Relaxed structures from a DFT study of Rh on W's site at the 1/2⟨111⟩ edge dislocation in W (Im-3m)

They can include metastable forms and reference structures, such as a clean host or a free molecule. Learned potentials proposed many of the starting structures, and made any amorphous part.

The defect in the dipole's cell (RhW608), relaxed in PBEsol with the first 428 atoms held:
609
Lattice="39.8148 0 0 0.4843 31.2347 -2.5757 0 0 7.7272" pbc="T T T"
W 19.298 15.622 -1.289
W 0.711 15.689 -1.291
W 3.355 15.82 -1.294
W 16.659 15.759 -1.286
W 6.01 15.929 -1.294
W 14.012 15.882 -1.284
W 8.679 15.984 -1.291
W 11.351 15.967 -1.287
W 0.592 20.234 -1.29
W 3.272 20.339 -1.292
W 16.762 20.297 -1.286
W 5.967 20.417 -1.292
W 11.377 20.444 -1.288
W 14.076 20.389 -1.286
W 8.672 20.455 -1.29
W 0.388 24.712 -1.285
W 3.152 24.807 -1.289
W 16.925 24.777 -1.291
W 5.909 24.88 -1.291
W 8.663 24.918 -1.29
W 11.415 24.911 -1.289
W 14.168 24.861 -1.289
W 19.92 29.047 -1.291
W 40.011 29.091 -1.287
W 3.028 29.21 -1.289
W 17.08 29.177 -1.29
W 5.849 29.31 -1.29
W 14.257 29.289 -1.29
W 8.653 29.368 -1.291
W 11.45 29.361 -1.29
W 5.374 9.097 -0.057
W 7.901 9.272 -0.063
W 0.574 0.068 -0.001
W 17.627 0.074 -0.002
W 3.426 0.197 -0.001
W 14.772 0.211 -0.003
W 6.273 0.311 -0.003
W 11.928 0.324 0
W 9.102 0.365 -0.002
W 26.237 4.12 -0.001
W 29.012 4.095 0
W 31.789 4.123 0.001
W 23.455 4.192 0
W 34.573 4.195 0
W 20.657 4.295 0.002
W 37.372 4.295 -0.003
W 0.37 4.408 -0.006
W 17.84 4.415 0.005
W 3.21 4.536 -0.01
W 14.991 4.553 0.006
W 6.105 4.687 -0.01
W 12.079 4.715 -0.001
W 9.093 4.819 0
W 23.569 8.638 -0.002
W 26.292 8.576 -0.002
W 29.019 8.553 -0.001
W 31.748 8.574 0.001
W 34.474 8.634 0.002
W 20.855 8.729 0.001
W 37.193 8.722 -0.002
W 18.154 8.838 0.008
W 39.901 8.827 -0.008
W 2.76 8.949 -0.023
W 15.489 8.968 0.026
W 10.375 9.293 0.041
W 37.052 13.234 0.002
W 21.007 13.252 -0.003
W 18.364 13.384 -0.001
W 39.701 13.363 0
W 2.523 13.502 -0.004
W 15.731 13.528 0.002
W 5.157 13.643 -0.005
W 7.801 13.742 -0.004
W 13.098 13.666 0.002
W 10.452 13.753 0
W 18.472 17.949 0.001
W 39.592 17.923 -0.003
W 2.43 18.047 -0.005
W 5.097 18.148 -0.005
W 15.82 18.071 0.002
W 7.779 18.21 -0.003
W 10.468 18.217 0
W 13.151 18.166 0.002
W 2.308 22.552 -0.002
W 5.031 22.632 -0.004
W 15.933 22.578 -0.001
W 7.758 22.681 -0.003
W 10.486 22.687 -0.001
W 13.212 22.651 0
W 18.875 26.91 -0.005
W 39.164 26.873 0.003
W 2.158 26.983 0
W 16.072 27.02 -0.002
W 4.952 27.076 -0.002
W 7.733 27.134 -0.003
W 10.508 27.145 -0.002
W 13.285 27.104 -0.001
W 21.919 31.124 0
W 36.119 31.087 -0.002
W 38.972 31.217 -0.001
W 12.895 9.13 0.063
W 7.845 6.914 1.249
W 25.276 1.925 1.288
W 28.078 1.872 1.288
W 30.875 1.887 1.288
W 22.458 2.027 1.288
W 33.685 1.962 1.288
W 36.509 2.071 1.286
W 19.623 2.152 1.289
W 39.346 2.193 1.285
W 2.385 2.325 1.284
W 16.77 2.29 1.288
W 13.895 2.44 1.286
W 5.261 2.468 1.286
W 8.141 2.579 1.282
W 11.014 2.568 1.288
W 28.098 6.325 1.287
W 30.85 6.332 1.288
W 22.591 6.436 1.289
W 25.346 6.362 1.287
W 33.605 6.383 1.288
W 19.829 6.534 1.292
W 36.365 6.465 1.286
W 17.058 6.646 1.3
W 39.13 6.564 1.281
W 2.091 6.674 1.271
W 4.908 6.789 1.259
W 14.248 6.765 1.31
W 11.331 6.902 1.325
W 25.418 10.831 1.284
W 28.12 10.79 1.286
W 30.826 10.796 1.288
W 33.528 10.847 1.29
W 22.728 10.913 1.284
W 36.219 10.936 1.29
W 20.054 11.022 1.287
W 38.894 11.047 1.287
W 17.401 11.149 1.293
W 1.731 11.175 1.279
W 4.355 11.326 1.27
W 14.775 11.3 1.302
W 6.958 11.479 1.267
W 9.565 11.543 1.288
W 12.173 11.461 1.306
W 38.766 15.598 1.287
W 1.592 15.734 1.284
W 17.539 15.714 1.289
W 14.896 15.844 1.292
W 4.239 15.86 1.281
W 12.24 15.945 1.29
W 6.899 15.955 1.283
W 9.57 15.986 1.287
W 1.483 20.271 1.284
W 17.653 20.261 1.288
W 4.169 20.369 1.283
W 6.868 20.435 1.285
W 12.278 20.431 1.289
W 14.973 20.361 1.29
W 9.574 20.457 1.287
W 1.309 24.746 1.289
W 17.845 24.745 1.283
W 4.072 24.835 1.286
W 15.086 24.836 1.286
W 6.828 24.898 1.285
W 9.58 24.921 1.286
W 12.332 24.899 1.287
W 38.115 29.006 1.289
W 1.141 29.131 1.288
W 18.025 29.135 1.285
W 3.97 29.246 1.286
W 6.786 29.336 1.285
W 12.383 29.343 1.285
W 15.196 29.255 1.286
W 9.586 29.374 1.285
W 3.644 8.994 2.544
W 6.228 9.16 2.504
W 8.746 9.3 2.54
W 18.579 0.028 2.575
W 1.525 0.112 2.575
W 4.377 0.238 2.574
W 15.724 0.166 2.573
W 7.218 0.338 2.571
W 12.874 0.291 2.574
W 10.042 0.362 2.574
W 27.163 4.106 2.575
W 29.937 4.099 2.576
W 32.716 4.143 2.576
W 24.384 4.164 2.575
W 35.505 4.226 2.575
W 21.591 4.258 2.577
W 38.308 4.331 2.572
W 1.313 4.449 2.568
W 18.781 4.373 2.579
W 15.946 4.505 2.583
W 4.167 4.583 2.566
W 7.089 4.737 2.574
W 13.058 4.661 2.581
W 10.076 4.81 2.566
W 24.476 8.614 2.573
W 27.2 8.563 2.574
W 29.928 8.555 2.576
W 32.656 8.59 2.577
W 21.758 8.696 2.575
W 35.381 8.661 2.577
W 19.052 8.8 2.581
W 38.098 8.755 2.572
W 0.982 8.865 2.564
W 16.375 8.921 2.593
W 13.754 9.07 2.625
W 11.222 9.255 2.642
W 21.891 13.211 2.572
W 19.244 13.339 2.574
W 37.936 13.276 2.577
W 0.766 13.408 2.574
W 16.608 13.479 2.577
W 3.401 13.55 2.571
W 13.976 13.623 2.578
W 6.037 13.683 2.571
W 11.336 13.732 2.577
W 8.685 13.758 2.573
W 0.66 17.966 2.572
W 16.705 18.033 2.577
W 3.317 18.084 2.57
W 14.043 18.138 2.578
W 5.99 18.174 2.571
W 8.675 18.219 2.573
W 11.364 18.205 2.576
W 0.498 22.487 2.577
W 16.838 22.548 2.574
W 3.215 22.581 2.572
W 14.12 22.63 2.576
W 5.939 22.653 2.572
W 8.667 22.688 2.573
W 11.395 22.68 2.575
W 40.102 26.911 2.577
W 3.09 27.016 2.574
W 17.005 26.986 2.572
W 5.88 27.1 2.573
W 8.658 27.144 2.573
W 11.433 27.137 2.574
W 14.212 27.08 2.574
W 22.871 31.078 2.576
W 37.07 31.13 2.574
W 20.015 31.216 2.575
W 3.022 6.712 3.841
W 5.87 6.835 3.829
W 5.223 11.382 3.842
W 7.826 11.514 3.846
W 26.212 1.9 3.864
W 29.01 1.869 3.864
W 31.81 1.906 3.864
W 23.399 1.989 3.863
W 34.625 1.996 3.863
W 20.57 2.109 3.864
W 37.454 2.111 3.861
W 0.48 2.236 3.86
W 17.724 2.243 3.864
W 3.342 2.372 3.86
W 14.856 2.39 3.862
W 6.223 2.512 3.862
W 11.973 2.532 3.86
W 9.099 2.584 3.859
W 26.263 6.345 3.862
W 29.015 6.322 3.863
W 31.768 6.345 3.864
W 23.51 6.408 3.863
W 34.524 6.407 3.863
W 20.75 6.499 3.866
W 37.286 6.497 3.86
W 0.238 6.599 3.854
W 17.984 6.607 3.872
W 15.193 6.724 3.884
W 8.96 6.919 3.85
W 12.319 6.864 3.899
W 26.318 10.813 3.861
W 29.022 10.786 3.862
W 31.728 10.808 3.864
W 23.624 10.882 3.859
W 34.427 10.874 3.866
W 20.943 10.983 3.861
W 37.113 10.971 3.865
W 18.283 11.105 3.866
W 39.78 11.088 3.86
W 2.609 11.222 3.852
W 15.648 11.246 3.874
W 13.041 11.413 3.883
W 10.437 11.53 3.874
W 39.646 15.643 3.862
W 18.419 15.668 3.863
W 2.473 15.778 3.858
W 15.778 15.802 3.867
W 5.124 15.897 3.857
W 13.127 15.916 3.867
W 7.788 15.974 3.86
W 10.46 15.981 3.864
W 2.377 20.306 3.859
W 15.868 20.331 3.865
W 5.068 20.395 3.859
W 7.77 20.447 3.861
W 13.178 20.412 3.865
W 10.476 20.453 3.863
W 2.231 24.778 3.863
W 16.005 24.808 3.861
W 4.99 24.859 3.861
W 7.746 24.911 3.861
W 10.498 24.919 3.862
W 13.25 24.882 3.862
W 39.063 29.049 3.864
W 18.971 29.092 3.86
W 2.086 29.171 3.863
W 16.137 29.217 3.861
W 4.91 29.28 3.861
W 13.319 29.319 3.861
W 7.72 29.356 3.861
W 10.518 29.371 3.861
W 16.676 0.12 5.149
W 5.325 0.277 5.149
W 13.822 0.253 5.149
W 8.161 0.356 5.148
W 36.438 4.259 5.149
W 39.246 4.369 5.146
W 2.259 4.491 5.142
W 5.133 4.634 5.141
W 11.078 4.768 5.137
W 25.384 8.593 5.149
W 39.001 8.79 5.146
W 1.873 8.905 5.135
W 4.513 9.043 5.108
W 7.064 9.223 5.073
W 20.125 13.295 5.148
W 1.645 13.455 5.149
W 4.278 13.598 5.146
W 6.918 13.717 5.147
W 1.544 18.008 5.147
W 4.206 18.118 5.146
W 6.884 18.195 5.147
W 17.742 22.515 5.148
W 4.122 22.608 5.147
W 6.848 22.669 5.148
W 17.939 26.949 5.147
W 6.806 27.119 5.148
W 9.583 27.148 5.149
W 15.141 27.052 5.149
W 39.438 0.025 5.15
W 2.475 0.155 5.151
W 10.984 0.347 5.151
W 25.311 4.14 5.151
W 28.088 4.098 5.151
W 30.863 4.108 5.152
W 22.524 4.224 5.152
W 33.644 4.167 5.151
W 19.72 4.334 5.154
W 16.896 4.459 5.158
W 14.028 4.606 5.156
W 8.095 4.783 5.159
W 28.11 8.556 5.15
W 30.838 8.562 5.152
W 33.565 8.611 5.153
W 22.663 8.666 5.15
W 36.287 8.69 5.151
W 19.952 8.763 5.154
W 17.263 8.878 5.163
W 14.616 9.017 5.187
W 12.057 9.2 5.225
W 9.556 9.3 5.156
W 36.167 13.195 5.154
W 38.819 13.319 5.152
W 17.486 13.431 5.151
W 14.854 13.577 5.154
W 12.218 13.703 5.154
W 9.568 13.762 5.15
W 17.589 17.992 5.153
W 14.932 18.106 5.154
W 9.572 18.221 5.15
W 12.259 18.189 5.153
W 1.403 22.52 5.151
W 15.027 22.606 5.151
W 9.577 22.69 5.15
W 12.304 22.668 5.151
W 1.223 26.947 5.152
W 4.022 27.047 5.15
W 12.358 27.123 5.15
W 35.168 31.045 5.15
W 20.968 31.17 5.151
W 38.021 31.173 5.15
W 27.145 1.883 6.44
W 29.943 1.875 6.44
W 32.746 1.932 6.439
W 24.338 1.955 6.439
W 35.567 2.032 6.438
W 21.515 2.067 6.44
W 18.675 2.197 6.44
W 38.399 2.151 6.436
W 1.431 2.28 6.436
W 15.814 2.339 6.439
W 4.301 2.42 6.437
W 12.933 2.49 6.436
W 7.182 2.55 6.436
W 10.057 2.582 6.439
W 27.181 6.332 6.438
W 29.933 6.325 6.439
W 24.428 6.383 6.439
W 32.686 6.362 6.44
W 35.444 6.435 6.438
W 21.671 6.467 6.441
W 38.208 6.53 6.435
W 1.163 6.636 6.426
W 18.907 6.569 6.446
W 3.961 6.749 6.413
W 6.849 6.882 6.393
W 27.219 10.799 6.437
W 29.924 10.788 6.439
W 32.629 10.825 6.441
W 21.835 10.947 6.436
W 24.52 10.855 6.435
W 35.324 10.903 6.442
W 38.005 11.008 6.439
W 0.849 11.131 6.433
W 19.167 11.063 6.44
W 16.523 11.196 6.447
W 3.483 11.273 6.424
W 6.089 11.435 6.417
W 8.694 11.537 6.429
W 16.128 6.685 6.456
W 13.293 6.811 6.466
W 10.273 6.922 6.451
W 13.906 11.357 6.457
W 11.304 11.501 6.455
W 29.901 19.7 -1.288
W 27.301 19.755 -1.296
W 32.499 19.821 -1.256
W 24.695 19.896 -1.31
W 35.107 19.976 -1.273
W 22.077 20.051 -1.3
W 37.745 20.113 -1.282
W 19.431 20.182 -1.291
W 28.328 24.245 -1.289
W 25.296 24.442 -1.327
W 34.642 24.496 -1.262
W 22.467 24.56 -1.308
W 37.435 24.606 -1.275
W 19.689 24.674 -1.297
W 28.542 28.646 -1.29
W 25.667 28.748 -1.289
W 31.409 28.684 -1.284
W 34.294 28.824 -1.287
W 22.782 28.905 -1.29
W 37.165 28.963 -1.286
W 31.786 24.36 -1.235
W 26.556 22.079 -0.097
W 29.024 13.023 -0.001
W 31.712 13.05 0.003
W 23.664 13.138 -0.005
W 26.338 13.056 -0.005
W 34.39 13.125 0.003
W 26.379 17.543 -0.005
W 29.027 17.483 -0.001
W 31.677 17.531 0.004
W 23.744 17.67 -0.007
W 34.315 17.65 0.006
W 21.113 17.815 -0.003
W 36.949 17.79 0.002
Rh 29.03 21.852 -0.004
W 23.99 22.232 -0.042
W 34.065 22.208 0.044
W 36.715 22.338 0.016
W 21.339 22.367 -0.016
W 18.645 22.48 -0.005
W 39.409 22.451 0.004
W 27.528 26.444 0.006
W 30.504 26.433 -0.005
W 24.569 26.64 -0.011
W 33.467 26.615 0.013
W 21.701 26.786 -0.01
W 36.338 26.752 0.009
W 27.613 30.89 -0.002
W 30.433 30.882 0.003
W 24.776 30.988 -0.001
W 33.267 30.964 0.002
W 31.503 22.06 0.098
W 26.249 24.375 1.239
W 25.468 15.327 1.281
W 28.136 15.263 1.285
W 30.808 15.271 1.29
W 33.472 15.35 1.294
W 22.819 15.444 1.283
W 36.122 15.467 1.291
W 20.178 15.576 1.285
W 28.156 19.707 1.287
W 30.757 19.743 1.295
W 25.56 19.84 1.256
W 33.363 19.874 1.309
W 22.952 20.001 1.273
W 35.982 20.024 1.3
W 20.314 20.14 1.282
W 38.628 20.154 1.29
W 29.685 24.244 1.293
W 32.74 24.421 1.331
W 23.4 24.522 1.264
W 35.575 24.533 1.31
W 20.611 24.637 1.275
W 38.357 24.642 1.297
W 29.496 28.643 1.292
W 26.63 28.7 1.285
W 32.371 28.727 1.289
W 23.742 28.854 1.287
W 35.254 28.873 1.29
W 20.871 29.001 1.285
W 27.387 21.988 2.45
W 24.852 22.176 2.521
W 27.232 13.038 2.572
W 29.921 13.026 2.577
W 24.554 13.107 2.57
W 32.606 13.07 2.579
W 35.278 13.16 2.579
W 27.256 17.502 2.575
W 29.911 17.491 2.575
W 24.62 17.626 2.568
W 32.555 17.569 2.577
W 35.192 17.697 2.581
W 21.989 17.767 2.571
W 37.828 17.835 2.576
W 19.354 17.905 2.576
W 29.85 21.936 2.644
W 32.353 22.093 2.648
W 22.224 22.324 2.554
W 34.947 22.253 2.607
W 19.547 22.444 2.568
W 37.612 22.378 2.587
W 28.53 26.397 2.574
W 31.5 26.493 2.579
W 25.542 26.58 2.568
W 22.65 26.741 2.565
W 34.433 26.665 2.588
W 37.284 26.794 2.583
W 19.814 26.871 2.569
W 25.724 30.949 2.573
W 28.553 30.874 2.576
W 31.375 30.9 2.58
W 34.217 31.003 2.577
W 26.426 19.791 3.837
W 23.825 19.947 3.844
W 27.264 24.321 3.819
W 24.348 24.48 3.835
W 21.538 24.599 3.847
W 26.356 15.3 3.859
W 29.026 15.252 3.863
W 31.698 15.292 3.867
W 23.701 15.402 3.858
W 34.356 15.386 3.868
W 21.058 15.531 3.86
W 37.004 15.51 3.866
W 29.029 19.693 3.863
W 31.632 19.776 3.889
W 34.234 19.923 3.883
W 21.197 20.096 3.855
W 36.861 20.069 3.872
W 18.543 20.222 3.863
W 39.516 20.195 3.863
W 30.764 24.311 3.912
W 33.692 24.456 3.894
W 36.507 24.569 3.881
W 18.766 24.71 3.857
W 39.281 24.678 3.869
W 27.588 28.663 3.859
W 30.45 28.652 3.87
W 24.707 28.799 3.863
W 33.33 28.773 3.864
W 36.21 28.919 3.866
W 21.826 28.954 3.861
W 28.128 13.029 5.149
W 25.445 13.079 5.147
W 22.777 13.174 5.146
W 25.502 17.584 5.149
W 22.868 17.719 5.145
W 28.211 21.942 5.077
W 25.708 22.117 5.082
W 23.109 22.279 5.122
W 20.442 22.407 5.14
W 26.533 26.51 5.15
W 23.604 26.693 5.14
W 20.755 26.829 5.143
W 26.67 30.915 5.148
W 30.818 13.033 5.153
W 33.499 13.097 5.155
W 28.143 17.495 5.151
W 30.799 17.494 5.151
W 33.437 17.608 5.158
W 36.071 17.743 5.156
W 20.234 17.861 5.15
W 38.709 17.88 5.15
W 33.206 22.153 5.209
W 35.83 22.296 5.174
W 38.507 22.415 5.159
W 29.502 26.393 5.156
W 32.492 26.558 5.161
W 35.388 26.71 5.163
W 38.226 26.834 5.157
W 29.494 30.871 5.153
W 32.32 30.929 5.154
W 23.825 31.031 5.151
W 30.673 21.974 5.275
W 27.245 15.277 6.436
W 29.916 15.26 6.44
W 32.587 15.316 6.444
W 24.584 15.364 6.432
W 35.24 15.426 6.443
W 21.938 15.487 6.435
W 37.884 15.554 6.44
